DFT-r2SCAN run on InGaZnO4 (R3m) containing 1.4×10²¹ cm⁻³ of Mn_Zn defects (11.1% of Zn sites), host crystal with unmixed Ga and Zn layers at its undoped r2SCAN lattice constants, regularly spaced neutral dopants, without spin-orbit effects (remark: not checked against measurements; the valence band edge is ill-defined) finished: calculated mean energy of the lowest majority-spin impurity band in the gap (above the valence band edge) = 0.42 eV, calculated bottom of the lowest majority-spin impurity band in the gap (above the valence band edge) = 0.40 eV, calculated top of the lowest majority-spin impurity band in the gap (above the valence band edge) = 0.45 eV, filling of the lowest majority-spin impurity band in the gap = 100 %, share on Mn of the lowest majority-spin impurity band in the gap = 73 %, share on Mn's neighbors of the lowest majority-spin impurity band in the gap = 15 %